Computed values

With DFT (PBEsol), we obtain for a neutral As monovacancy (VAs) (site 2 of 2) in As$_{3}$TeY$_{4}$ (space group P6$_{3}$/mmc) (48-atom simulation cell) a density of states N(E) averaged over approximately E$_{F}$ ± 0.4 eV of 0.293 states/eV per atom.